First-principles data

At the r2SCAN+rVV10 level, ScSb3Te6 [R-3m] shows an avg. Bader vol. (Sc) of 12.4 Å3, an avg. Bader vol. (Sb) of 25.3 Å3 and an avg. Bader vol. (Te) of 39.3 Å3. According to r²SCAN, cubic perovskite potassium niobate has an avg. Bader vol. (K) of 15.6 Å3, an avg. Bader vol. (Nb) of 8.9 Å3 and an avg. Bader vol. (O) of 13.1 Å3. At the r²SCAN level, Pt₃Ge₂ [Pnma] shows an avg. Bader vol. (Pt) of 18.3 Å3 and an avg. Bader vol. (Ge) of 12.7 Å3. According to r²SCAN, CaIn₂Sn₆ [C2/m] has an avg. Bader vol. (Ca) of 15.3 Å3, an avg. Bader vol. (In) of 27.2 Å3 and an avg. Bader vol. (Sn) of 29.5 Å3. According to r²SCAN, Y2Rh5InGa2 [P4/mbm] has an avg. Bader vol. (Y) of 14.4 Å3, an avg. Bader vol. (Rh) of 20.0 Å3, an avg. Bader vol. (In) of 17.3 Å3 and an avg. Bader vol. (Ga) of 12.2 Å3. At the r²SCAN level, Ta₄Cr [I4/m] shows an avg. Bader vol. (Ta) of 17.6 Å3 and an avg. Bader vol. (Cr) of 13.7 Å3. At the r²SCAN level, KH2PO3S [Cm] shows an avg. Bader vol. (K) of 20.7 Å3, an avg. Bader vol. (H) of 1.2 Å3, an avg. Bader vol. (P) of 4.5 Å3, an avg. Bader vol. (O) of 16.9 Å3 and an avg. Bader vol. (S) of 36.4 Å3. At the r²SCAN level, TiNbC [P3m1] shows an avg. Bader vol. (Ti) of 10.9 Å3, an avg. Bader vol. (Nb) of 17.7 Å3 and an avg. Bader vol. (C) of 12.2 Å3. According to r²SCAN, Sc4Ru2PdCu [R-3m] has an avg. Bader vol. (Sc) of 10.5 Å3, an avg. Bader vol. (Ru) of 25.2 Å3, an avg. Bader vol. (Pd) of 22.6 Å3 and an avg. Bader vol. (Cu) of 18.6 Å3. According to r2SCAN+U, Pb₅MnSb₂O₁₁ [Cmcm] has an avg. Bader vol. (Pb) of 22.7 Å3, an avg. Bader vol. (Mn) of 10.6 Å3, an avg. Bader vol. (Sb) of 9.2 Å3 and an avg. Bader vol. (O) of 13.4 Å3. According to r²SCAN, MnFeP₂ [P2₁/m] has an avg. Bader vol. (Mn) of 9.3 Å3, an avg. Bader vol. (Fe) of 9.5 Å3 and an avg. Bader vol. (P) of 14.3 Å3. At the r2SCAN+rVV10 level, Fr6PoO6 [R-3] shows an avg. Bader vol. (Fr) of 37.2 Å3, an avg. Bader vol. (Po) of 12.5 Å3 and an avg. Bader vol. (O) of 16.1 Å3.